Crystal & System & Method & Remark & Result \\
\hline
a 2-atom Ti cluster on α-cristobalite SiO2(101) with 2.4 OSiMe3 and 2.4 OH per nm² & lowest flat-lying form & r2SCAN+rVV10 & may include a change of the surface itself; an atom lies within the surface; the flat form may be barely stable, or a saddle & minimum intra-cluster Ti-Ti bond length 2.27 angstrom; minimum distance to surface O atoms 2.07 angstrom; total Bader charge of the cluster 1.46 e; sum of the Hirshfeld spin moments of the cluster atoms 1.7 μB; adhesion energy of the cluster to the support, without cluster relaxation energy (positive = attractive) 2.62 eV \\
Si & Ti interstitial (Tiᵢ), charge 0, spin 1, about C3v symmetry, nucleus: Si with 4 Si at 2.33 to 2.44 Å and 1 Ti at 2.43 Å, 2.43 Å from the atom with the most spin & PBEsol on HSE06 geometries & the ground state is unsure & site spin magnetisation (Voronoi-cell integration) 0.035 electrons \\